{"formula": "H5NCl2", "sg": "Imm2", "case": "at 4 GPa", "xc": "r²SCAN+D3(BJ)", "lowest optical phonon at the zone centre (negative if imaginary) [cm⁻¹]": 126.5}
{"formula": "Ir₂Mg₃Rh", "sg": "P4/mmm, tetragonal", "case": "at the lattice parameters of RhNi₂Mg₃", "xc": "MACE-MPA-0 (machine-learned potential)", "lowest optical phonon at the zone centre (negative if imaginary) [cm⁻¹]": 89.83}
{"formula": "O₂SrZn", "sg": "R3̄m, rhombohedral", "xc": "SevenNet-l3i5 (machine-learned potential)", "lowest optical phonon at the zone centre (negative if imaginary) [cm⁻¹]": 112.8}
{"formula": "Cu₂GeZr", "sg": "Fm3̄m, cubic", "xc": "HSE06", "lowest optical phonon at the zone centre (negative if imaginary) [cm⁻¹]": 135.4}
{"formula": "Se2I", "sg": "C2/m", "xc": "r²SCAN+D3(BJ)", "lowest optical phonon at the zone centre (negative if imaginary) [cm⁻¹]": -84.17}
{"formula": "S₃SeTaW", "sg": "P3m1, trigonal", "xc": "rVV10", "lowest optical phonon at the zone centre (negative if imaginary) [cm⁻¹]": 24.45}
{"formula": "AsPd₅Tl", "sg": "P4/mmm, tetragonal", "xc": "HSE06", "lowest optical phonon at the zone centre (negative if imaginary) [cm⁻¹]": 77.73}
{"formula": "4H-Ge", "sg": "P63/mmc", "xc": "PET-OMat-S (machine-learned potential)", "lowest optical phonon at the zone centre (negative if imaginary) [cm⁻¹]": 47.59}
{"formula": "In6P5N", "sg": "C222", "xc": "r2SCAN", "lowest optical phonon at the zone centre (negative if imaginary) [cm⁻¹]": 61.86, "mean lattice thermal conductivity at 300 K [W/(m K)]": 31.94, "mean lattice thermal conductivity at 300 K with a single isotope of each element [W/(m K)]": 32.10}
{"formula": "CHf₂Pb MAX phase", "case": "ε_biax = -1.5% in the (0001) plane", "xc": "PBEsol", "lowest optical phonon at the zone centre (negative if imaginary) [cm⁻¹]": 44.29}
{"formula": "Cl₂Fe₂OS₂Sr₂", "sg": "I4/mmm, tetragonal", "case": "+2% axial strain along [001] at fixed cross-section", "xc": "MACE-MPA-0 (machine-learned potential)", "lowest optical phonon at the zone centre (negative if imaginary) [cm⁻¹]": -80.87}
{"formula": "AlInPSb", "sg": "Pmm2, orthorhombic", "case": "at the lattice parameters of InGaPSb", "xc": "r2SCAN", "lowest optical phonon at the zone centre (negative if imaginary) [cm⁻¹]": 35.73}
{"formula": "Cu2Ga3", "sg": "P-3m1", "case": "+0.75% uniaxial strain along [0001]", "xc": "PBEsol", "lowest optical phonon at the zone centre (negative if imaginary) [cm⁻¹]": 89.40}
{"formula": "Hf₂Sn₃W", "sg": "R3̄m, rhombohedral", "xc": "PET-OMAD-S (machine-learned potential)", "lowest optical phonon at the zone centre (negative if imaginary) [cm⁻¹]": -71.04}
{"formula": "monoclinic SiAs", "sg": "C2/m", "case": "at 3 GPa", "xc": "PET-OMat-S+D3(BJ) (machine-learned potential)", "lowest optical phonon at the zone centre (negative if imaginary) [cm⁻¹]": 59.73}
{"formula": "AlB2-type B₂Ti", "case": "ε_biax = -1.2% in the (101̄0) plane", "xc": "r2SCAN", "lowest optical phonon at the zone centre (negative if imaginary) [cm⁻¹]": 528.3}
{"formula": "ordered In₀.₇₅Ga₀.₂₅As", "sg": "P4̄m2, tetragonal", "xc": "HSE06", "lowest optical phonon at the zone centre (negative if imaginary) [cm⁻¹]": 50.91}
{"formula": "Mg₂Ti₃", "sg": "R3̄m, rhombohedral", "case": "ε_biax = -0.8% in the (0001) plane", "xc": "EAM (force field)", "lowest optical phonon at the zone centre (negative if imaginary) [cm⁻¹]": 161.4}
{"formula": "GeInTe₂", "sg": "R3̄m, rhombohedral", "case": "ε_biax = +3% in the (0001) plane, all other strains zero", "xc": "PET-OMAD-S (machine-learned potential)", "lowest optical phonon at the zone centre (negative if imaginary) [cm⁻¹]": 41.56}
{"formula": "As₂Cd", "sg": "I4₁22, tetragonal", "case": "ε_biax = -1.5% in the (110) plane", "xc": "r2SCAN", "lowest optical phonon at the zone centre (negative if imaginary) [cm⁻¹]": 50.04}
{"formula": "GaGeNi₂", "sg": "P6₃/mmc, hexagonal", "xc": "PBEsol", "lowest optical phonon at the zone centre (negative if imaginary) [cm⁻¹]": 18.22, "resistivity from phonons at 300 K (in the basal plane) [μΩ cm]": 11.84, "resistivity from phonons at 300 K (along c) [μΩ cm]": 19.21, "electron-phonon coupling constant λ": 0.285, "electrons' mean free path at 300 K [nm]": 9.879}
{"formula": "NaLuTe2", "sg": "R-3m", "xc": "r2SCAN", "lowest optical phonon at the zone centre (negative if imaginary) [cm⁻¹]": 94.50, "mean electronic relative permittivity": 6.540, "long-wavelength refractive index (mean over directions)": 2.557, "birefringence (extraordinary less ordinary index)": -0.373}
{"formula": "F₄La₂O₂Sr", "sg": "I4/mmm, tetragonal", "xc": "PBEsol", "lowest optical phonon at the zone centre (negative if imaginary) [cm⁻¹]": -29.91, "mean electronic relative permittivity": 3.493, "long-wavelength refractive index (mean over directions)": 1.869, "birefringence (extraordinary less ordinary index)": -0.049}
{"formula": "CaF₆Mn", "sg": "R3̄, rhombohedral", "case": "ε_biax = +1% in the (0001) plane", "xc": "HISS", "lowest optical phonon at the zone centre (negative if imaginary) [cm⁻¹]": 43.68}
{"formula": "IKO₃", "sg": "Pmn2₁, orthorhombic", "xc": "HSE06", "lowest optical phonon at the zone centre (negative if imaginary) [cm⁻¹]": -64.53}
{"formula": "Al₂BGa₃P₆", "sg": "P3m1, trigonal", "case": "at the lattice parameters of Ga₃Al₂BAs₆", "xc": "PBEsol", "lowest optical phonon at the zone centre (negative if imaginary) [cm⁻¹]": 55.72}
{"formula": "W", "sg": "Pm-3n", "xc": "HSE06", "lowest optical phonon at the zone centre (negative if imaginary) [cm⁻¹]": 99.78}
{"formula": "AgTi", "sg": "Pmma, orthorhombic", "case": "ε_biax = -2.4% in the (010) plane", "xc": "HSE06", "lowest optical phonon at the zone centre (negative if imaginary) [cm⁻¹]": 94.16}
{"formula": "cubic Mg₂Si", "case": "under uniaxial strain of -1% in the [111] direction", "xc": "r2SCAN", "lowest optical phonon at the zone centre (negative if imaginary) [cm⁻¹]": 267.6}
{"formula": "MnPd₇", "sg": "Fm3̄m, cubic", "xc": "HSE06", "remark": "not the ground state", "lowest optical phonon at the zone centre (negative if imaginary) [cm⁻¹]": 92.93}
{"formula": "Cu₃O₂Tl", "sg": "P2, monoclinic", "case": "under an applied pressure of 20 GPa", "xc": "r2SCAN", "lowest optical phonon at the zone centre (negative if imaginary) [cm⁻¹]": 16.33}
{"formula": "HfPdNiCu", "sg": "Pmmm", "xc": "PET-OMat-S (machine-learned potential)", "lowest optical phonon at the zone centre (negative if imaginary) [cm⁻¹]": 55.96}